Computed values

PBE gives In2Pb3O6 [I4/mmm, No. 139] (remark: doubtful: it includes the strain energy of another functional's geometry) a formation energy of -1.1 eV per atom.
PBE predicts that La4MgOS6 [P63mc] (+1% uniaxial strain along [0001]) has a calculated band gap of 2.7 eV.